DFT results

We ran r²SCAN on the 11 non-hydroxyl O atoms (those within 4 Å of the defect) at interstitial H (charge -1; as a hydroxyl; nearest metals Zn at 2.4 Å, Ga at 2.4 Å, Zn at 2.4 Å, Zn at 2.7 Å and Zn at 2.7 Å) in amorphous Ga-Zn-O with Ga:Zn = 1:2 (remark: not checked against measurements; a learned potential made the glass; metals trap two of the electrons, and in HSE06 such forms are almost never as stable as charge +1; without the cell's charged background, about 0.2 eV higher per unit of positive charge) and found that its average O 1s XPS binding-energy shift (initial-state approximation, referenced to the same atoms without the defect) is -0.05 eV. We ran r²SCAN on the 12 O atoms (those within 4 Å of the defect) at an O vacancy (charge 0; the missing O was bonded to 1 In and 3 Zn; nearest metals Zn at 1.4 Å, Zn at 1.8 Å, In at 2.0 Å, Zn at 2.5 Å and Zn at 3.1 Å) in amorphous In-Zn-O with In:Zn = 1:3 (remark: not checked against measurements; a learned potential made the glass; the structure isn't a minimum in HSE06) and found that its average O 1s XPS binding-energy shift (initial-state approximation, referenced to the same atoms without the defect) is 0.01 eV. When the 12 non-hydroxyl O atoms (those within 4 Å of the defect) at interstitial H (charge +1; as a hydroxyl; nearest metals In at 2.6 Å, In at 2.7 Å, In at 2.8 Å, Ga at 2.8 Å and Zn at 2.9 Å) in amorphous InGaZnO4 (cooled at 270 K/ps) is calculated with r²SCAN (remark: not checked against measurements; a learned potential made the glass; includes a lasting rearrangement of the glass; without the cell's charged background, about 0.2 eV higher per unit of positive charge), the average O 1s XPS binding-energy shift (initial-state approximation, referenced to the same atoms without the defect) is 0.11 eV. We ran r²SCAN on the 14 non-hydroxyl O atoms (those within 4 Å of the defect) at interstitial H (charge +1; as a hydroxyl; nearest metals In at 2.3 Å, Ga at 2.6 Å, In at 2.6 Å, In at 2.7 Å and Ga at 2.9 Å) in amorphous oxide with a metal composition of In:Ga:Zn = 2:2:1 (remark: not checked against measurements; a learned potential made the glass; without the cell's charged background, about 0.2 eV higher per unit of positive charge) and found that its average O 1s XPS binding-energy shift (initial-state approximation, referenced to the same atoms without the defect) is -0.04 eV. When the model's 4 O atoms bonded to two Zn and one Ga in the amorphous InGaZn4O7 in a stack of amorphous HfO$_{2}$/amorphous InGaZn$_{4}$O$_{7}$ heterostructure is calculated with PBEsol on HSE06 geometries (remark: atoms' shifts narrowly missed their lab check; one small model of the interface), the mean initial-state O 1s core-level shift (CLS), referenced to the average BE inside the a-InGaZn$_{4}$O$_{7}$ is -0.28 eV, the min ΔE$_{B}$(O 1s, initial state) relative to the amorphous InGaZn$_{4}$O$_{7}$ interior mean is -0.46 eV and the O 1s ΔBE_max (initial state, vs. a-InGaZn$_{4}$O$_{7}$ interior mean) is -0.14 eV. We ran r²SCAN on the 96 O atoms in amorphous In-Ga-Zn oxide (In:Ga:Zn = 1:3:2) (defect-free, quenched sample 5) (remark: not checked against measurements; a learned potential made the glass) and found that its O 1s XPS binding energy shift from the all-O average (initial-state approximation, mean of the 24 sites bonded to 2 Ga and 1 Zn) is 0.02 eV, its O 1s XPS binding energy shift from the all-O average (initial-state approximation, mean of the 4 sites bonded to 2 Ga and 2 Zn) is 0.48 eV, its mean initial-state O 1s BE shift of the 6 atoms with 3 Ga nearest neighbors (vs. the overall O mean) is 0.39 eV, its O 1s XPS binding energy shift from the all-O average (initial-state approximation, mean of the 4 sites bonded to 1 Ga and 2 Zn) is -0.50 eV, its O 1s XPS binding energy shift from the all-O average (initial-state approximation, mean of the 3 sites bonded to 1 Ga and 3 Zn) is 0.13 eV and its O 1s XPS binding energy shift from the all-O average (initial-state approximation, mean of the 5 sites bonded to 2 In and 1 Ga) is -0.38 eV. When the 96 O atoms in amorphous oxide with a metal composition of In:Ga:Zn = 3:1:2 (defect-free, melt-quenched sample 6) is calculated with r²SCAN (remark: not checked against measurements; a learned potential made the glass), the O 1s XPS binding energy shift from the all-O average (initial-state approximation, mean of the 5 sites bonded to 2 In and 1 Ga) is -0.26 eV, the mean initial-state ΔE$_{B}$(O 1s) of the 7 atoms bonded to 2 In, 1 Ga and 1 Zn (vs. mean of all O) is 0.13 eV, the O 1s XPS binding energy shift from the all-O average (initial-state approximation, mean of the 4 sites bonded to 2 In and 1 Zn) is -0.43 eV, the O 1s XPS binding energy shift from the all-O average (initial-state approximation, mean of the 13 sites bonded to 2 In and 2 Zn) is 0.03 eV, the mean initial-state O 1s BE shift of the 5 atoms with 3 In nearest neighbors (vs. the overall O mean) is -0.28 eV and the O 1s XPS binding energy shift from the all-O average (initial-state approximation, mean of the 8 sites bonded to 3 In and 1 Ga) is 0.29 eV. We ran r²SCAN on the 12 O atoms (those within 4 Å of the defect) at an O vacancy holding one H (charge +1; as H on metal; the missing O was bonded to 2 In, 1 Ga and 1 Zn; nearest metals In at 2.1 Å, Zn at 2.2 Å, In at 2.2 Å, Ga at 2.4 Å and In at 3.6 Å) in amorphous In-Ga-Zn oxide (In:Ga:Zn = 10:1:1) (remark: not checked against measurements; a learned potential made the glass; without the cell's charged background, about 0.2 eV higher per unit of positive charge) and found that its average O 1s XPS binding-energy shift (initial-state approximation, referenced to the same atoms without the defect) is 0.18 eV. We ran PBEsol on HSE06 geometries on the model's 2 O atoms bonded to two Si and one Sn in the amorphous SiO2 in a stack of amorphous SiO2 on rutile SnO2(101) (remark: atoms' shifts narrowly missed their lab check; one small model of the interface; includes this model's interface dipole) and found that its mean initial-state O 1s binding-energy shift (relative to the mean line inside the rutile SnO2) is 0.10 eV, its lowest initial-state O 1s binding-energy shift (relative to the mean line inside the rutile SnO2) is -0.06 eV and its highest initial-state O 1s binding-energy shift (relative to the mean line inside the rutile SnO2) is 0.27 eV. When the 13 non-hydroxyl O atoms (those within 4 Å of the defect) at interstitial H (charge +1; as a hydroxyl; nearest metals Zn at 2.4 Å, In at 2.5 Å, Ga at 2.5 Å, Ga at 2.5 Å and Zn at 2.6 Å) in amorphous oxide with a metal composition of In:Ga:Zn = 2:1:2 is calculated with r²SCAN (remark: not checked against measurements; a learned potential made the glass; without the cell's charged background, about 0.2 eV higher per unit of positive charge), the average O 1s XPS binding-energy shift (initial-state approximation, referenced to the same atoms without the defect) is 0.05 eV. We ran r²SCAN on the 13 O atoms (those within 4 Å of the defect) at an O vacancy holding one H (charge +1; as H on metal; the missing O was bonded to 3 Ga; nearest metals Ga at 1.8 Å, Ga at 2.0 Å, Ga at 2.3 Å, Ga at 3.3 Å and Zn at 3.4 Å) in amorphous Ga-Zn-O with Ga:Zn = 2:1 (remark: not checked against measurements; a learned potential made the glass; without the cell's charged background, about 0.2 eV higher per unit of positive charge) and found that its average O 1s XPS binding-energy shift (initial-state approximation, referenced to the same atoms without the defect) is 0.18 eV. When the model's 51 O atoms bonded to three Al in the amorphous Al2O3 in a stack of amorphous Al$_{2}$O$_{3}$/amorphous InGaZn$_{4}$O$_{7}$ heterostructure is calculated with PBEsol on HSE06 geometries (remark: atoms' shifts narrowly missed their lab check; one small model of the interface; includes this model's interface dipole), the mean initial-state O 1s core-level shift (CLS), referenced to the average BE inside the a-InGaZn$_{4}$O$_{7}$ is -0.80 eV, the min ΔE$_{B}$(O 1s, initial state) relative to the amorphous InGaZn$_{4}$O$_{7}$ interior mean is -1.89 eV and the O 1s ΔBE_max (initial state, vs. a-InGaZn$_{4}$O$_{7}$ interior mean) is 0.21 eV. When the 11 O atoms (those within 4 Å of the defect) at interstitial H (charge -1; as H on metal; nearest metals Ga at 1.5 Å, Ga at 1.9 Å, Ga at 3.1 Å, Ga at 3.6 Å and In at 3.8 Å) in amorphous oxide with a metal composition of In:Ga:Zn = 2:3:1 is calculated with r²SCAN (remark: not checked against measurements; a learned potential made the glass; usually not the lowest form at this charge; includes a lasting rearrangement of the glass; without the cell's charged background, about 0.2 eV higher per unit of positive charge), the average O 1s XPS binding-energy shift (initial-state approximation, referenced to the same atoms without the defect) is -0.05 eV. We ran r²SCAN on the 13 O atoms (those within 4 Å of the defect) at an O vacancy (charge 0; the missing O was bonded to 1 Ga and 3 Zn; nearest metals Zn at 1.5 Å, Zn at 1.6 Å, Zn at 1.6 Å, Ga at 2.7 Å and In at 3.5 Å) in amorphous In-Ga-Zn oxide (In:Ga:Zn = 1:2:1) (remark: not checked against measurements; a learned potential made the glass) and found that its average O 1s XPS binding-energy shift (initial-state approximation, referenced to the same atoms without the defect) is 0.02 eV. When the 11 O atoms (those within 4 Å of the defect) at interstitial H (charge -1; as H on metal; nearest metals Zn at 1.7 Å, Ga at 1.7 Å, Zn at 2.8 Å, Zn at 2.9 Å and Ga at 3.1 Å) in amorphous oxide with a metal composition of In:Ga:Zn = 5:1:3 is calculated with r²SCAN (remark: not checked against measurements; a learned potential made the glass; usually not the lowest form at this charge; includes a lasting rearrangement of the glass; without the cell's charged background, about 0.2 eV higher per unit of positive charge), the average O 1s XPS binding-energy shift (initial-state approximation, referenced to the same atoms without the defect) is -0.13 eV. We ran r²SCAN on the 11 O atoms (those within 4 Å of the defect) at an O vacancy (charge 0; the missing O was bonded to 4 In; nearest metals In at 1.6 Å, In at 2.1 Å, In at 2.1 Å and In at 2.7 Å) in amorphous In$_{2}$O$_{3}$ (a-In$_{2}$O$_{3}$) (remark: not checked against measurements; a learned potential made the glass; it may ionize in a larger cell) and found that its average O 1s XPS binding-energy shift (initial-state approximation, referenced to the same atoms without the defect) is -0.03 eV.